Simulation summary

formula & space group & system & functional & result & experiment \\
\hline
wurtzite ZnSe & - & - & DFT (LDA) & calculated E$_g$^dir 1.323 eV & band gap 2.83 eV (wurtzite, 300 K, direct) \\
γ-CsPbI3 & Pnma & - & r2SCAN0 & calculated E$_g$^dir 4.172 eV & - \\
CsRbLi$_2$Zn$_2$O$_4$ & No. 21 & uniaxial strain ε = +1% along [001] & DFT-PBEsol & calculated E$_g$^dir 2.392 eV & - \\
ZnTiF6 & Fm-3m & - & HISS & calculated E$_g$^dir 7.793 eV & - \\
chalcopyrite AgInTe$_2$ & - & -2.4% (100) biaxial strain & GW (G₀W₀@HSE06) & calculated E$_g$^dir 1.102 eV & unstrained AgInTe2 (I-42d): smallest direct gap 1.12 eV (300 K, absorption) \\
MgMoSe$_4$ & No. 15 & +3% equibiaxial strain in (010), other strain components zero & hybrid DFT (HSE06) & calculated E$_g$^dir 0.718 eV & - \\
Y$_2$Ga$_3$N$_5$ & No. 44 & - & hybrid DFT (HSE06) & calculated E$_g$^dir 1.994 eV; hole effective mass m$_h$* harmonically averaged over directions 0.842 m_0 & - \\
Ba$_3$Hf$_2$O$_7$ & No. 139 & +1.5% (100) biaxial strain & DFT (LDA) & calculated E$_g$^dir 3.602 eV & - \\
MgZn$_3$S$_3$Se & No. 38 & - & PBEsol0 & calculated E$_g$^dir 3.690 eV & - \\
BeCdZn$_2$Se$_4$ & No. 25 & - & DFT-PBEsol & calculated E$_g$^dir 1.326 eV & - \\
wurtzite BeS & - & at a pressure of 4 GPa & hybrid DFT (HSE06) & calculated E$_g$^dir 6.289 eV & - \\
HgZn2SeTe2 & Imm2 & +1% uniaxial strain along [010], other dimensions held & HISS & calculated E$_g$^dir 1.383 eV; ΔE vs. the undeformed cell 0.792 meV atom⁻¹; uniaxial stress σ (positive in tension) 0.888 GPa & - \\